First-principles data

r²SCAN predicts that a gold dopant on a silver site in WPd2Ag [P4/mmm] (25% Au) has an electronic DOS in a window of about ±0.4 eV centered on the Fermi energy of 0.536 states/eV per atom.
GGA-PBEsol gives InGaAl4As6 [Cm] a cell volume per atom of 23.7 Å3/atom.
r²SCAN predicts that Ti2NbAl9 [I4/mmm] has an electronic DOS in a window of about ±0.4 eV centered on the Fermi energy of 0.334 states/eV per atom.
HSE06 gives the (010) facet of Fe2Pt2PdNi [Cm] (3.8 Å film) a net spin moment of 1.48 μ_B/atom.
optPBE-vdW predicts that a neutral N vacancy (4-fold site) in Zr5N5O2 [C2/m] (36-atom cell, from the pure elements) (remark: doubtful: it includes the strain energy of another functional's geometry) has an energy of formation of 3.52 eV.
HISS predicts that the (11-20) surface of YGaGe [P3m1] (10.3 Å film) has a calculated VBM–CBM gap of 0.00 eV.
OFR2 gives neutral nitrogen in an interstitial position in RhPtNiAl3 [P4mm] (24-atom cell) an electronic DOS in a window of about ±0.4 eV centered on the Fermi energy of 0.351 states/eV per atom.
r²SCAN+rVV10 predicts that the (110) facet of RhNi4Al5 [P4/mmm] (6.1 Å film) (remark: doubtful: it includes the strain energy of another functional's geometry) has a surface energy σ of 2.04 J/m^2.
r²SCAN predicts that Ta substituting for Sc in ScNiZn4 [Pmma] (1 in 4) has an electronic DOS in a window of about ±0.4 eV centered on the Fermi energy of 0.429 states/eV per atom.
optB88-vdW predicts that the (100) surface of NbWGe2Si2 [C2/m] (16.3 Å film) has an electronic DOS in a window of about ±0.2 eV centered on the Fermi energy of 0.455 states/eV per atom.
PBEsol+D3 predicts that Rb2CdF4 [I4/mmm] has an effective mass of electrons of 0.50 mₑ.
PBEsol+D3 gives the (100) surface of In4AlP2Sb3 [C2] (19.5 Å film) a conduction band minimum below the vacuum level of 3.31 eV.
r²SCAN predicts that a zinc dopant on a copper site in stannite Cu2HgSnTe4 (1 in 8) has a unit-cell parameter a of 6.288 Å, a lattice parameter c of 12.43 Å, a mean dopant-site bond length (CN = 4) of 2.672 Å and a ΔV/V (per-atom volumes) of 1.467 %.
HSE06 gives Rb2Mg3GeP4 [C222] a unit-cell parameter a of 5.990 Å, a lattice parameter b of 14.42 Å and a lattice parameter c of 5.997 Å.
PBE0 predicts that Lu substituting for Sc (next to 6 C) in ScAl2CNO [R-3m] (1 in 6) has a calculated maximum bandgap in the neighbourhood of the Fermi energy of 1.647 eV and a calculated energy gap between occupied and unoccupied states of 1.647 eV.
r²SCAN predicts that a neutral Ca-on-Fe antisite in CaFeO2Cl [C2/m] (30-atom cell, from the pure elements) (remark: not the ground state) has an energy of formation of -2.25 eV.